First-principles data

Mg-Sc-Pt compound MgSc2Pt2 in No. 127, (100) surface plane, 3.7 Å thin film / LDA / computed E_gap: 0.00 eV